amorphous tin silicon oxide (Sn0.75Si0.25O2)
functional: DFT (r2SCAN)
remark: a learned potential made the glass
ε(0): 12.6

amorphous AlBaOx (Al:Ba = 70:30)
functional: r²SCAN with HSE06's shift
remark: a learned potential made the glass
computed Tauc optical gap: 5.53 eV
RI at 633 nm: 1.694

amorphous Si-Ca-O-N (cation ratio Si:Ca = 95:5, N/(N+O) = 0.73)
functional: r²SCAN with HSE06's shift
remark: a learned potential made the glass
computed Tauc optical gap: 4.80 eV
RI at 633 nm: 1.907

amorphous As24Ga11.5Te39.3S25.2
functional: a learned potential
dens.: 4.679 g/cm³
atomic number density ρ_0: 33.44 atoms/nm³
mean number of nearest neighbours per atom: 2.626

amorphous Ge–Te–Se (11 at.% Ge, 8 at.% Te and 81 at.% Se)
functional: DFT (r2SCAN)
remark: a learned potential made the glass
ε(0): 9.55

amorphous Ga50Hf31Al19 oxide
functional: r²SCAN with HSE06's shift
remark: a learned potential made the glass
computed Tauc optical gap: 4.63 eV
RI at 633 nm: 1.905

amorphous Si-Y-Ti-O-N (cation ratio Si:Y:Ti = 64:28:8, N/(N+O) = 0.17)
functional: DFT (r2SCAN)
remark: a learned potential made the glass
formation energy per atom: -2.823 eV per atom

amorphous AlGeZrLaOx (Al:Ge:Zr:La = 36:30:19:15)
functional: r²SCAN+rVV10
remark: a learned potential made the glass
dens.: 4.608 g/cm³
E: 104 GPa
⟨CN_cation⟩: 5.29
bond length averaged over all bonds: 2.035 Å
formation energy per atom: -2.92 eV per atom

amorphous Ge–Se (42 at.% Ge and 58 at.% Se)
functional: DFT (r2SCAN)
remark: a learned potential made the glass
ε(0): 14.1

amorphous As–Te–Se (19 at.% As, 48.6 at.% Te and 32.4 at.% Se)
functional: r²SCAN+D3
remark: a learned potential made the glass
computed E_gap (excl. tail states): 1.11 eV

amorphous InGaAlSnOx (In:Ga:Al:Sn = 51:19:15:15)
functional: r²SCAN with HSE06's shift
remark: a learned potential made the glass
RI at 633 nm: 1.992

amorphous niobium titanium oxide (Ti/(Nb+Ti) = 0.12)
functional: r²SCAN+rVV10
remark: a learned potential made the glass
⟨CN_cation⟩: 5.53
bond length averaged over all bonds: 1.954 Å
formation energy per atom: -2.88 eV per atom

amorphous Ge–As–Te (44 at.% Ge, 22 at.% As and 34 at.% Te)
functional: r²SCAN with HSE06's shift
remark: a learned potential made the glass; this method failed a lab check: Tauc gap, between like materials
computed Tauc optical gap: 0.306 eV

amorphous Si-Mg-Ba-O-N (cation ratio Si:Mg:Ba = 55:40:5, N/(N+O) = 0.42)
functional: DFT (r2SCAN)
remark: a learned potential made the glass
ε(0): 9.57

amorphous In73Ge14Al13 oxide
functional: r²SCAN with HSE06's shift
remark: a learned potential made the glass
RI at 633 nm: 2.027

amorphous Ge–As–Se–S (15 at.% Ge, 11 at.% As, 55 at.% Se and 19 at.% S)
functional: r²SCAN with HSE06's shift
remark: a learned potential made the glass
RI at 1550 nm: 2.422

amorphous Sn38In26Zn22Si14 oxide
functional: r²SCAN with HSE06's shift
remark: a learned potential made the glass
RI at 633 nm: 1.980

amorphous hafnium silicon oxide (Hf0.72Si0.28O2)
functional: r²SCAN+rVV10
remark: a learned potential made the glass
dens.: 7.382 g/cm³
E: 114 GPa
⟨CN_cation⟩: 5.71
bond length averaged over all bonds: 2.012 Å
formation energy per atom: -3.49 eV per atom

amorphous HfSiAlOx (Hf:Si:Al = 44:35:21)
functional: DFT (r2SCAN)
remark: a learned potential made the glass
ε(0): 10.4

amorphous Al37Si37Mg26 oxide
functional: DFT (r2SCAN)
remark: a learned potential made the glass
ε(0): 7.20

amorphous AlLuSiOx (Al:Lu:Si = 58:29:13)
functional: r²SCAN+rVV10
remark: a learned potential made the glass
dens.: 4.993 g/cm³
E: 126 GPa
⟨CN_cation⟩: 4.89
bond length averaged over all bonds: 1.944 Å
formation energy per atom: -3.35 eV per atom

amorphous TaBaTiGeOx (Ta:Ba:Ti:Ge = 52:19:17:12)
functional: r²SCAN+rVV10
remark: a learned potential made the glass
dens.: 6.336 g/cm³
E: 74.3 GPa
⟨CN_cation⟩: 5.92
bond length averaged over all bonds: 2.180 Å
formation energy per atom: -3.01 eV per atom

amorphous Si82Y18 oxide
functional: r²SCAN with HSE06's shift
remark: a learned potential made the glass
computed Tauc optical gap: 6.72 eV
RI at 633 nm: 1.563

amorphous Zn-Sn-O (cation ratio Zn:Sn = 66:34)
functional: r²SCAN+rVV10
remark: a learned potential made the glass
dens.: 6.143 g/cm³
E: 116 GPa
⟨CN_cation⟩: 4.87
bond length averaged over all bonds: 2.028 Å
formation energy per atom: -1.66 eV per atom

amorphous Si65Zn35 oxide
functional: r²SCAN with HSE06's shift
remark: a learned potential made the glass
computed Tauc optical gap: 4.45 eV
RI at 633 nm: 1.581

amorphous SiBTiOx (Si:B:Ti = 53:27:20)
functional: DFT (r2SCAN)
remark: a learned potential made the glass
ε(0): 5.14

amorphous SiNaBOx (Si:Na:B = 51:28:21)
functional: r²SCAN with HSE06's shift
remark: a learned potential made the glass
computed Tauc optical gap: 6.52 eV
RI at 633 nm: 1.477

amorphous Ge–S (42 at.% Ge and 58 at.% S)
functional: r²SCAN with HSE06's shift
remark: a learned potential made the glass
RI at 1550 nm: 2.508

amorphous Ge–Sb–Te (42 at.% Ge, 20 at.% Sb and 38 at.% Te)
functional: r²SCAN+rVV10
remark: a learned potential made the glass
dens.: 5.649 g/cm³
E: 33.1 GPa
mean number of nearest neighbours: 3.11
bond length averaged over all bonds: 2.700 Å
formation energy per atom: 0.0851 eV per atom

amorphous Ge–As–Te–Se (25 at.% Ge, 14 at.% As, 6 at.% Te and 55 at.% Se)
functional: r²SCAN+rVV10
remark: a learned potential made the glass
dens.: 4.426 g/cm³
E: 17.8 GPa
mean number of nearest neighbours: 2.64
bond length averaged over all bonds: 2.422 Å
formation energy per atom: -0.127 eV per atom

amorphous Ge–As–Se (36 at.% Ge, 29 at.% As and 35 at.% Se)
functional: r²SCAN+rVV10
remark: a learned potential made the glass
dens.: 4.768 g/cm³
E: 31.2 GPa
mean number of nearest neighbours: 3.01
bond length averaged over all bonds: 2.458 Å
formation energy per atom: -0.0485 eV per atom

amorphous zirconium silicon oxide (Zr0.74Si0.26O2)
functional: DFT (r2SCAN)
remark: a learned potential made the glass
ε(0): 16.6